Calculated properties

Task: estimate the r2SCAN+rVV10 result for the reaction Si2H5* → SiH* + SiH4(g) (elimination from an adsorbed fragment; the group's SiH3 leaves with one of its own H atoms) at two bonded surface atoms (Si-Si2H5 and Si-H) on otherwise H-covered Si(110) (1.25 nm² cell).
Answer: zero-point vibrational energy (ZPVE) correction to the reaction energy for forming the separated products -0.07 eV